{"formula": "alpha-germanium selenide", "case": "+0.75% strain applied along the [001] axis", "xc": "rev-vdW-DF2", "CBM effective mass [m_0]": 0.24}
{"formula": "Mg5Se2Te3", "sg": "R-3m", "xc": "LDA", "CBM effective mass [m_0]": 0.24}
{"formula": "Ga3P2As", "sg": "P3m1", "xc": "GLLB-SC", "remark": "doubtful", "CBM effective mass [m_0]": 0.20}
{"formula": "Sr2SnS4", "sg": "Ama2", "case": "+2% axial strain along [100] at fixed cross-section", "xc": "r²SCAN", "CBM effective mass [m_0]": 0.46}
{"formula": "B3 aluminum phosphide", "xc": "PW91", "CBM effective mass [m_0]": 0.33}
{"formula": "NaCa2LaTi4O12", "sg": "P-42m", "case": "+0.8% equibiaxial strain in (100)", "xc": "PBE", "CBM effective mass [m_0]": 0.70}
{"formula": "La4Y2O9", "sg": "C2/m", "case": "+2% equibiaxial strain in (001)", "xc": "PBE", "remark": "doubtful", "CBM effective mass [m_0]": 1.44}
{"formula": "rhombohedral aluminum fluoride", "xc": "LDA", "CBM effective mass [m_0]": 0.54}